DFT results

hydroxylated hexagonal La2O3(0001), with 10.0 OH per nm², surface O atom (bonded to 2 H and La; donating 2 H bonds to O; 0.5 Å above the adsorbate-free surface's top heavy atom) beside reacted acetylacetone (enol) (split into C5H7O2 (on La) and H (on O)), coverage 0.83 per nm² by r2SCAN+rVV10 (remark: one of several forms of this termination; the surface is metastable, as it has a lower form; other products may be lower) → minimum O–H bond length 0.97 Å, d_max(O–H) 1.00 Å, oxygen–lanthanum bond length 2.76 Å, shortest donated H···O hydrogen-bond length 1.67 Å
amorphous Ta2O5 with 4.7 OH per nm², surface O atom (bonded to 2 H and Ta; donating an H bond to Br; 2.0 Å below the adsorbate-free surface's top heavy atom) beside reacted HBr (split into Br (on Ta) and H (on O)), coverage 0.79 per nm² by r2SCAN+rVV10 (remark: one small patch, and a learned potential made the glass; the surface is metastable, as it has a lower form; other products may be lower) → minimum O–H bond length 0.97 Å, d_max(O–H) 0.99 Å, oxygen–tantalum bond length 2.32 Å, d(H···Br) of the donated H-bond 2.31 Å
hydroxylated monoclinic HfO2(-111), with 2.3 terminal OH and 2.3 bridging OH per nm², surface O atom (bonded to 2 H and Hf; 0.2 Å above the adsorbate-free surface's top heavy atom) beside intact adsorbed Co(CO)3(NO), coverage 0.76 per nm² by r2SCAN+rVV10 (remark: a bond of the surface opens) → minimum O–H bond length 0.96 Å, d_max(O–H) 0.97 Å, oxygen–hafnium bond length 2.28 Å